First-principles data

- Au4Ag3Sn2(100) (C2/m, monoclinic), 4.4 Å film: GGA-PBEsol (remark: doubtful) density of states N(E) averaged over approximately E_F ± 0.2 eV 0.517 states/eV per atom